According to DFT-PBEsol, Sr2NiAl (space group R3m) has a theoretical band gap of 0.00 eV.

According to DFT-HSE06, SrMgZn3 (space group I-4m2) has a theoretical band gap of 0.00 eV.

According to AM05, ordered Ta1.5Nb0.5N (space group P3m1) has a theoretical band gap of 0.00 eV.

At the SCAN+rVV10 level, hafnium indium carbide (space group R-3m) shows a theoretical band gap of 0.00 eV. In the lab, Hf2InC (211 MAX phase, P63/mmc) shows a band gap of 0 eV (a metal, no gap).

According to DFT-PBEsol, MnIrPtAu (space group Pmmm) (on the lattice of TiIrPtAu) has a theoretical band gap of 0.00 eV.

At the DFT-r2SCAN level, YGaO3 (space group R-3c) shows a theoretical band gap of 4.94 eV.

At the DFT-HSE06 level, ZnGeO3 (space group C2/m) (on the lattice of ZnSnO3) shows a theoretical band gap of 2.45 eV.

According to DFT-HSE06, FeB (space group P-6m2) (+1.5% biaxial strain in the (11-20) plane) has a theoretical band gap of 0.00 eV. In the lab, unstrained FeB (Pnma) shows a band gap of 0 eV (a metal, no gap).

At the DFT-HSE06 level, ordered InP0.8Sb0.2 (space group Cm) shows a theoretical band gap of 0.74 eV.

According to DFT-HSE06, CaCu2Ge2 (space group I4/mmm) has a theoretical band gap of 0.00 eV.

At the DFT-HSE06 level, Rb2YScSe3S (space group Pm) shows a theoretical band gap of 2.60 eV.

According to HISS, Cu2CdSiSeTe3 (space group Cm) (-3% uniaxial strain along [100]) has a theoretical band gap of 1.74 eV.